Simulation summary

compound & space group & system & theory & remark & result \\
\hline
Zr2Ni2ZnGe & Amm2 & +1% uniaxial strain along [010] & PBEsol & - & DOS near E_F (about ±0.4 eV) 1.027 states/eV per atom; maximum site-projected spin moment 0.001 Bohr magnetons \\
CuIn₂Al₃O₈ & Cm & - & LDA & - & DOS near E_F (about ±0.4 eV) 0.111 states/eV per atom; maximum site-projected spin moment 0.058 Bohr magnetons \\
TaNbMo₂Co₈ & P3m1 & under uniaxial strain of +2% in the [1-100] direction & r2SCAN & - & DOS near E_F (about ±0.4 eV) 1.117 states/eV per atom; spin polarization ratio near the Fermi energy -27.64 %; maximum site-projected spin moment 1.893 Bohr magnetons \\
HfTaC₂ & Pm & - & PBE & - & DOS near E_F (about ±0.4 eV) 0.254 states/eV per atom \\
Zr₈Mo₄CN₃ & P-3m1 & - & r2SCAN & - & DOS near E_F (about ±0.4 eV) 0.899 states/eV per atom \\
HfNbAlC & P-3m1 & P-3m1 order with 17% unlike pairs & PW91 & - & DOS near E_F (about ±0.4 eV) 0.358 states/eV per atom \\
sodium peroxide & P4/mmm & - & r2SCAN & - & DOS near E_F (about ±0.4 eV) 0.448 states/eV per atom; ΔE relative to P-62m 448.8 meV/atom \\
Fe₂PtNi₉ & P4/mmm & under uniaxial strain of +1% in the [100] direction & LDA & - & DOS near E_F (about ±0.4 eV) 1.139 states/eV per atom; spin polarization ratio near the Fermi energy -50.74 %; maximum site-projected spin moment 2.777 Bohr magnetons \\
Sn₃Si₃C₂Ge₄ & Pmm2 & (100)-plane biaxial strain: +2%, cell clamped out of plane & LDA & - & DOS near E_F (about ±0.4 eV) 0.162 states/eV per atom \\
W2TiVO8 & Immm & +1.2% biaxial strain in the (001) plane & LDA+U & not the ground state & DOS near E_F (about ±0.4 eV) 0.264 states/eV per atom; spin polarization ratio near the Fermi energy 3.83 %; maximum site-projected spin moment 1.963 Bohr magnetons \\
Y₂CoGa₈ & P4/mmm & - & r2SCAN & - & DOS near E_F (about ±0.4 eV) 0.324 states/eV per atom \\
Co & Fm-3m & - & WC & doubtful & DOS near E_F (about ±0.4 eV) 2.261 states/eV per atom \\
NbW₂MoSe₈ & Pmm2 & under uniaxial strain of +2% in the [001] direction & GFN1-xTB (tight binding) & doubtful: the average over energy may be far from the value at the Fermi level itself, and can even change the other way & DOS near E_F (about ±0.4 eV) 0.299 states/eV per atom \\
Mn₄Ni₃Pd & Im-3m & 12 GPa & PBEsol & - & DOS near E_F (about ±0.4 eV) 0.826 states/eV per atom; maximum site-projected spin moment 3.096 Bohr magnetons \\
RuIr2NbO8 & Cmmm & - & PBEsol & - & DOS near E_F (about ±0.4 eV) 0.399 states/eV per atom \\
antiperovskite Fe3GaN & Pm-3m & no spin & PBE & doubtful: the average over energy may be far from the value at the Fermi level itself, and can even change the other way & DOS near E_F (about ±0.4 eV) 1.220 states/eV per atom \\
Ca2OsO4 & Cmce & - & PBEsol & - & DOS near E_F (about ±0.4 eV) 0.416 states/eV per atom; spin polarization ratio near the Fermi energy -5.66 %; maximum site-projected spin moment 0.345 Bohr magnetons \\
CoCuRh₄O₈ & F-43m & under uniaxial strain of -2.25% in the [001] direction & revPBE & doubtful & DOS near E_F (about ±0.4 eV) 0.404 states/eV per atom; spin polarization ratio near the Fermi energy -27.10 % \\
NbWSn₂S₈ & Pmm2 & - & PBE+D3(BJ) & - & DOS near E_F (about ±0.4 eV) 0.390 states/eV per atom \\
WMoTa₂S₈ & P3m1 & - & r2SCAN & - & DOS near E_F (about ±0.4 eV) 0.305 states/eV per atom \\
ScAuGe & P4₂/mmc & - & PBEsol & - & DOS near E_F (about ±0.4 eV) 0.641 states/eV per atom; configurational energy (F-43m ordering taken as zero) 340.9 meV/atom \\
MnCoSn₄ & I422 & (110)-plane biaxial strain: +1.5% & PBE & doubtful & DOS near E_F (about ±0.4 eV) 0.571 states/eV per atom; maximum site-projected spin moment 2.731 Bohr magnetons; strain energy 4.565 meV/atom; mean biaxial stress (tension positive) 2.473 GPa \\
In₃GaN₂As₂ & P-4m2 & (100)-plane biaxial strain: -2% & PBEsol & - & DOS near E_F (about ±0.4 eV) 0.158 states/eV per atom; strain energy 4.871 meV/atom; mean biaxial stress (tension positive) -2.424 GPa \\
PbGeCSi & P3m1 & 1.5 GPa & SCAN & - & DOS near E_F (about ±0.4 eV) 0.190 states/eV per atom \\